Calculated properties

| compound | space group | system | theory | remark | result |
|---|---|---|---|---|---|
| am-SiO2 with a surface concentration of 4.1 Si-CH3 moieties per nm² | - | O atom (in C5H10O2; bonded to C, and to Si of the surface) of reacted tBuCOOH (turned into C6H13O2 (with CH3 from the slab, on Si)), adsorbed at a surface density of 0.69 × 10¹⁴ per cm² | r2SCAN+rVV10 | one small patch, and a learned potential made the glass; other products may be lower | O–C bond length 1.43 angstrom; O–Si(surf) bond length 1.63 angstrom; z − z(top heavy atom of the adsorbate-free surface) -0.9 angstrom |
| the gas-phase reaction Mo(NMe2)4 + HF → MoF(NMe2)3 + HNMe2 | - | - | ωB97M-V | - | modulus of the imaginary harmonic frequency of the transition structure 151 1/cm; F···H separation in the TS structure for the bond undergoing scission 1.063 angstrom; Mo···N separation in the TS structure for the bond undergoing scission 2.049 angstrom; N-H distance of the forming bond at the TS 1.381 angstrom; Mo-F distance of the forming bond at the TS 2.782 angstrom |
| amorphous HfO2 film surface with an areal OH density of 6.7/nm² | - | reaction O-H* + Hf(MeCp)2Me(OMe) → O-Hf(MeCp)2(OMe)* + CH4 (Hf(MeCp)2Me(OMe) = methoxo(methyl)bis(methylcyclopentadienyl)hafnium) at a full inhibitor layer of aniline (bound by aniline + OH* → C6H6N* + H2O; 4.2 per nm²), cell footprint 1.19 nm², gas pressure set to 10 Pa | transition-state theory on optB88-vdW//r2SCAN+rVV10 | not checked against measurements; a surface atom is drawn up, over an unknown barrier; from a constrained structure, not a true saddle; one patch of a glass that a learned potential made; with estimated vibrations | log10 of the first-order rate constant for reaction of the adsorbed species, in s⁻¹, at 250 °C -22.5 |
| shorted capacitor of wurtzite Al0.67Sc0.33N (0001) on Pt(111) and under Ti-ended TiN(111) | - | 8 cation planes thick, ordered alloy with zigzag chains of the rarer cation, fcc Pt and rock-salt TiN strained to fit the film, abrupt single-domain model, polarized away from the top interface | PBEsol on r2SCAN+rVV10 geometries | the same calculation in HSE06 missed its lab check; the top electrode is strained by up to 5.6% | electron injection barrier at the electrode from which the polarization points away 0.53 eV; electron SBH at the interface on the head side of the polarization vector 1.93 eV; Φp (P pointing away from the interface) 2.41 eV; Schottky barrier for holes ΦBp (P toward the contact) 1.01 eV |
| amorphous Ga-Zn mixed oxide with a molar Ga-to-Zn ratio of 2:1 | - | Ga atom (bonded to 4 O; 2.96 Å from the defect) at an O vacancy holding one H (charge +1; as H on metal; the missing O was bonded to 3 Ga; nearest metals Ga at 1.9 Å, Ga at 2.4 Å, Ga at 2.6 Å, Ga at 3.0 Å and Zn at 3.3 Å) | r2SCAN | not checked against measurements; a learned potential made the glass; includes a lasting rearrangement of the glass; without the cell's charged background, about 0.2 eV higher per unit of positive charge; with the core hole its sign may differ | Ga 1s binding energy shift in the initial-state approximation, relative to the Ga mean in the pristine film -0.10 eV; ΔEB(Ga 1s, initial state) with respect to the same site in the defect-free cell -0.10 eV |
| am-InGaZnO4 | - | O atom (bonded to 1 In and 2 Ga; 3.28 Å from the defect) at an O vacancy (charge +2; the missing O was bonded to 1 Ga and 3 Zn; nearest metals Zn at 2.1 Å, Zn at 2.1 Å, Ga at 2.1 Å, Zn at 2.3 Å and Ga at 3.1 Å) | LAK on r2SCAN geometries | such values missed their lab check; a learned potential made the glass | nuclear quadrupole coupling constant C_Q of ¹⁷O 3.72 MHz |
| zinc-blende InP | - | diffusion of P-site N via P vacancies, path: the lowest for long-range travel, charge +1 | PBEsol | a rival form or path lies close; the same calculation in r2SCAN missed its lab check | ΔP_min, lowest principal value of the transition-state elastic dipole tensor less the orientational average of the ground-state one (P > 0 for expansion) -4.5 eV; middle eigenvalue of ΔP = P_saddle − ⟨P_ground state⟩, with ⟨ ⟩ the average over orientations (positive for lattice expansion) 2.9 eV; ΔP_max, largest principal elastic dipole of the transition state after subtracting the orientation-averaged ground-state dipole (positive for dilatation of the crystal) 10.8 eV |
| dimerized Si(100)-(2×1) surface saturated with one H atom per dimer atom | - | butylphosphonic acid adsorbed, cell footprint 1.18 nm², gas pressure set to 10 Pa | transition-state theory on r2SCAN+rVV10 | not checked against measurements | log10 of the equilibrium fractional coverage of the molecular (non-dissociated) precursor state at 250 °C, ignoring its reactions -8.8 |
| the gas-phase ligand exchange WF6 + SiH(CH3)3 → WHF5 + SiF(CH3)3 | - | - | ωB97X-D3(BJ) | - | entropy of the singlet transition state relative to the separated reactants at 298 K and 1 bar -154.5 J/(mol K); ZPE correction to the singlet barrier height measured from the isolated reactants 6.2 kJ/mol |
| β-Si3N4(0001) surface with 6.0 NH2 and 6.0 NH groups per nm² | - | N atom (in C10H24N3W; bonded to C and W; one of 2 alike) of the adsorbed product of the step N-H* + W(NtBu)2(NMe2)2 → N-W(NtBu)2(NMe2)* + HNMe2, adsorbed at a surface density of 0.67 × 10¹⁴ per cm² | PBEsol ΔSCF on r2SCAN+rVV10 geometries | its lab check passed, but had no case like this; the product may have lower forms | N 1s BE (vs. E_vac of the adsorbate-free surface, one-point calibration to experiment) 401.30 eV; nitrogen 1s core-electron binding energy shift (ΔCEBE) from the same level in the substrate 0.74 eV |
| adlayer of Cp on Si-terminated IrSi(011) (axes b < a < c) | - | in-plane cell area 1.57 nm² | rev-vdW-DF2 | not checked against measurements; at best metastable in rev-vdW-DF2; a forced packing, past saturation | adsorbate formation energy averaged over the layer, 5.7 nm⁻², with chemical potentials set by CH4(g) and H2(g) 6.15 eV |
| SiN(CH3)2(ads) on Mo(111) | - | - | rev-vdW-DF2 | - | closest N(ads)–Mo(surf) contact 2.28 angstrom; closest Si(ads)–Mo(surf) contact 2.54 angstrom; length of the C–N bond in the adsorbed state 1.48 angstrom; length of the N–Si bond in the adsorbed state 1.88 angstrom |
| clean anatase TiO2(101) | - | Cl atom (bonded to Mo, and to Ti of the surface) of intact adsorbed MoO2Cl2, adsorbed at a surface density of 0.86 × 10¹⁴ per cm² | PBEsol ΔSCF on r2SCAN+rVV10 geometries | not checked against measurements; partly dissociated, with a bond stretched by over 18% | Cl 2p3/2 BE shift (reference: Cl attached to Mo in MoO2Cl2 vapor) -2.86 eV |
| cubic SrCd | Pm-3m, No. 221 | - | RPBE + Boltzmann transport with electron-phonon scattering | the same calculation in r2SCAN missed its lab check | ρph(295 K) 20.0 μΩ·cm; EMFP at 295 K (ρλ product / phonon-limited resistivity) 7.50 nm |
| fcc Ir Σ21(541)[-111] symmetric tilt GB | - | - | PBEsol | the same calculation in r2SCAN missed its lab check | γGB 2.030 J m⁻² |
| bare Ru(0001) | - | C atom (bonded to 3 H and C; one of 4 alike) of intact adsorbed SiH3(NiPr2), coverage 0.99 per nm² | r2SCAN ΔSCF on r2SCAN+rVV10 geometries | its lab check passed, but had no case like this; at best metastable, as a reacted form is lower | C 1s binding energy (referenced to the Fermi level, calibrated to one measured line) 284.15 eV |
| amorphous Ta2O5 film surface with an areal OH density of 4.7/nm² | - | reaction OH* + Hacac → acac* + H2O (Hacac = acetylacetone (enol)), A = 1.27 nm² per cell | r2SCAN+rVV10 | one patch of a glass that a learned potential made; the slab has a lower form | H–O separation at the saddle point for the bond that forms 1.25 angstrom; Ta–O separation at the saddle point for the bond that forms 2.04 angstrom; O–H separation at the saddle point for the bond that breaks 1.16 angstrom; Ta–O separation at the saddle point for the bond that breaks 2.05 angstrom; lower bound on the imaginary frequency of the transition state 351 1/cm; zero-point energy of the transition state less that of the separated reactants -0.01 eV |
| the transition state of the gas-phase protolysis Al(CH3)2Cl + HCOOH → Al(HCOO)(CH3)2 + HCl | - | singlet path | ωB97X-D3(BJ) | - | breaking aluminum–chlorine bond distance 2.84 angstrom; Mayer bond order (MBO) of the Al–Cl bond being broken 0.25; breaking hydrogen–oxygen bond distance 1.81 angstrom; Mayer bond order (MBO) of the H–O bond being broken 0.03; Al···O separation in the nascent bond 1.84 angstrom; Mayer's bond order for the nascent aluminum-oxygen bond 0.91 |
| EI fragmentation RuI + e⁻ → I⁺ + Ru + 2e⁻ in the gas phase | - | - | PBE0-D3(BJ)//ωB97X-D3(BJ) | not checked against measurements; includes a large, rough spin-orbit shift; an atom's spin-orbit lowering may be too small | thermodynamic energy threshold E_thr at 0 K 12.94 eV |
| an isolated pair of neutral He and Cl atoms | - | lowest electronic state found, relative to the separate atoms | scalar-relativistic CCSD(T) | not checked against measurements | interaction energy ΔE_int at 1.2 Å 6.223 eV; interaction energy ΔE_int at 1.3 Å 4.461 eV; interaction energy ΔE_int at 1.4 Å 3.189 eV; interaction energy ΔE_int at 1.5 Å 2.269 eV; interaction energy ΔE_int at 1.6 Å 1.604 eV; interaction energy ΔE_int at 1.8 Å 0.783 eV |
| gas-phase reaction Ti(OiPr)4 + SiH4 → TiH(OiPr)3 + SiH3(OiPr) | - | - | transition-state theory on r2SCAN-D4//PBE0-D3(BJ) | not checked against measurements; the saddle lies below the separated products; a lower saddle may have been missed | log10 of the pseudo-first-order rate constant in s⁻¹ at 100 Pa of co-reactant and 200 °C -4.3; log10 of the pseudo-first-order rate constant in s⁻¹ at 100 Pa of co-reactant and 300 °C -3.2; log10 of the pseudo-first-order rate constant in s⁻¹ at 100 Pa of co-reactant and 400 °C -2.4 |
| gas-phase dissociative electron attachment e⁻ + BMe2(OH2) → BMe(OH2) + CH3⁻ | - | - | r2SCAN-D4//ωB97X-D3(BJ) | not checked against measurements; a ligand is only loosely held, with no true bond | thermodynamic energy threshold E_thr at 0 K 3.59 eV |
| an isolated pair of neutral As and Te atoms | - | lowest electronic state found, spin-unrestricted | scalar-relativistic r2SCAN | - | ⟨S²⟩(R = 1.4 Å) 0.76; ⟨S²⟩(R = 1.5 Å) 0.76; ⟨S²⟩(R = 1.6 Å) 0.76; ⟨S²⟩(R = 1.8 Å) 0.76; ⟨S²⟩(R = 2 Å) 0.76; ⟨S²⟩(R = 2.2 Å) 0.76 |
| alpha-ThSi2-type LaSi2 | - | r2SCAN-optimized geometry | PBEsol + Boltzmann transport with a constant mean free path | the same calculation in r2SCAN missed its lab check | effective carrier density derived from the magnitude of the averaged Hall coefficient at 295 K 4.33 ×10²² cm⁻³; Hall mobility at 295 K divided by the mean free path in nm 1.04 cm²/Vs |
| GaSb | F-43m | In on Ga's site at the coherent twin boundary on (111), a rotation twin, charge 0 | r2SCAN | - | Bader charge of In at the site nearest the fault plane 0.50 e; nearest-neighbor distance of In on the site nearest the fault plane 2.791 angstrom; QTAIM charge of In at a site remote from the fault 0.50 e; nearest-neighbor distance of In far from the fault 2.788 angstrom; defect relaxation volume away from the fault, in the bulk-like region 12.0 Å^3 |
| beta-Ga2O3 | C2/m, No. 12 | K_Ga defect, Wyckoff position 4i, 6-fold coordinated by O at 2.00 Å on average, chemical potentials chosen to minimize the formation energy, μ_K = -2.65 eV and μ_Ga = -3.57 eV referenced to the elements | r2SCAN with HSE06 band edges | a lower state may be missing; not converged with the cell's size; not checked against measurements | charge-state -2 formation energy (EF at the VB maximum) 9.49 eV; formation energy ΔEf with the Fermi level at the center of the bandgap 5.30 eV |
| bare Cu(111) | - | etch step CH3F(g) → CH3 (on 3 Cu) + F (on 3 Cu) (CH3F breaking its C-F bond), 0.88 nm² cell | transition-state theory on r2SCAN+rVV10 | not checked against measurements | log10(rate/s⁻¹) per free site, from the gas at 1 Torr and 25 °C -12.2; log10(rate/s⁻¹) per free site, from the gas at 1 Torr and 250 °C -5.2; log10(rate/s⁻¹) per free site, from the gas at 1 Torr and 600 °C -1.2; log10 k_ads→TS (s⁻¹) at 25 °C, adsorbed state as reactant -6.5; log10 k_ads→TS (s⁻¹) at 250 °C, adsorbed state as reactant 2.1; log10 k_ads→TS (s⁻¹) at 600 °C, adsorbed state as reactant 6.7 |
| CH3N(CH3)CH2CN(CH2)CH3(a) → CH3N(CH3)CH2CN(CH)CH3(a) + H(a) on CoAl(110)-Al/Co | - | - | RPBE//rev-vdW-DF2 | - | activation energy from the adsorbed reactant 0.42 eV |
| unsupported 2-cation-layer Hf0.5Zr0.5O2 (111) slab cleaved from the monoclinic P21/c phase | - | alternating Hf and Zr planes, bare surfaces | LDA on r2SCAN+rVV10 geometries | not checked against measurements | surface energy per unit area (mean of both faces) 1.6 J m⁻²; energy difference E − Em (m: bulk monoclinic P21/c phase) 1186.7 meV per cation; absolute value of the vacuum-level discontinuity across the film 0.02 eV |
| amorphous Si2N2O with 1.7 NH2, 3.4 OH and 3.4 NH per nm² | - | surface N atom (bonded to 2 H, and to C of the adsorbate; accepting an H bond from O; 0.3 Å below the adsorbate-free surface's top heavy atom) beside reacted MeCHO (turned into C2H6NO (with NH2 from the slab, on Si)), adsorbed at a surface density of 0.85 × 10¹⁴ per cm² | r2SCAN ΔSCF on r2SCAN+rVV10 geometries | its lab check passed, but had no case like this; one small patch, and a learned potential made the glass; the surface is metastable, as it has a lower form; other products may be lower | N 1s BE (vs. E_vac of the adsorbate-free surface, one-point calibration to experiment) 404.17 eV; nitrogen 1s core-electron binding energy shift (ΔCEBE) from the same level in the substrate 1.97 eV; N 1s XPS shift due to initial-state effects, measured from the substrate's own peak 1.05 eV; relaxation contribution to the N 1s chemical shift with respect to the substrate peak 0.92 eV |
| isolated S adatom on the bare TiN(100) surface | - | - | RPBE | the same calculation in r2SCAN+rVV10 missed its lab check on barriers; the program warned about an electronic state | activation energy for adatom hopping along the easiest direction 0.386 eV |
| orthorhombic NbPd2 | Immm, No. 71 | (010)-oriented single crystal, current in the (010) plane at 90° to [100], completely diffuse boundary scattering at the surfaces | r2SCAN + a Boltzmann size-effect model | not checked against measurements; its bulk resistivity comes from a calculation that missed its lab check | 295 K resistivity of a 5 nm-thick film 40.6 μΩ·cm; 295 K resistivity of a 10 nm-thick film 31.0 μΩ·cm; 295 K resistivity of a 20 nm-thick film 25.7 μΩ·cm |